- m-HfO2(010) sandwiched by Mo(110) electrodes, O atom (bonded to 3 Hf at 2.06 to 2.08 Å; 2.5 Å from the defect's centre; 3.5 Å into the monoclinic HfO2(010) from the electrode's outer plane) at an O vacancy (4.0 Å into the monoclinic HfO2(010) from the electrode's outer plane) in a stack: r²SCAN (remark: one small model of the interface) q_Bader(O) in the ground state -1.36 e, occupancy gain of the atom carrying the core hole (states within about ±1 eV of E_F) 0.00
- pristine (0001) facet of hexagonal-phase La2O3, O atom (bonded to C, and to 2 La of the surface) of intact adsorbed acetic acid, coverage 0.83 per nm²: r2SCAN on r2SCAN+rVV10 geometries (remark: at best metastable, as a reacted form is lower) ground-state q_Bader(O) -1.30 e